DFT results

| Crystal | Symmetry | Functional | Result |
|---|---|---|---|
| La₅Co₂Zn₂ | Cmce, no. 64 | DFT (r2SCAN) | ΔE_f -0.06 eV atom⁻¹ |
| ScCo2NiB | P4/mmm | DFT (r2SCAN) | C11 352 GPa; C12 55.9 GPa; C13 53.3 GPa; C33 335 GPa; C44 60.3 GPa; C66 64.0 GPa |